With r²SCAN, we obtain for orthorhombic Ba5GaRu2O11 (space group Pnma) a convex hull distance ΔE_hull of 0.0 meV atom⁻¹, a cohesive energy Ec of 5.36 eV atom⁻¹ and a crystallographic density Dx of 6.13 g/cm³.
Calculations on orthorhombic Fe3IrP2 (space group Pmc2_1) with r²SCAN yield a Fe 3d partial density of states at the Fermi level per eV per Fe atom of 0.29, an Ir 5d partial density of states at the Fermi level per eV per Ir atom of 0.23 and a P 3p partial density of states at the Fermi level per eV per P atom of 0.035.
With r²SCAN, we obtain for tetragonal CaYSc2 (space group P4mm) a computed energy band gap of 0.00 eV.
Calculations on Au8In2Sb (space group C2/m) with r²SCAN yield an unscreened Drude plasma energy of 5.00 eV, a minimum unscreened plasma energy over polarizations of 4.82 eV, a −Re(ε)/Im(ε) at a wavelength of 633 nm of 0.78, a total solar absorptance of an opaque surface of 27 %, a fraction of daylight transmitted by a 10-nm-thick film of 21 % and a hyperbolic bandwidth of 0.00 eV.